Calculated properties

We ran EAM (force field) on Co4NiAg3 (Cmmm) (remark: doubtful: the cell and its end members may not have kept one structure) and found that its ΔE_mix vs. Cmmm Ni5Ag3 and Cmmm Co5Ag3 is 1.688 meV/atom.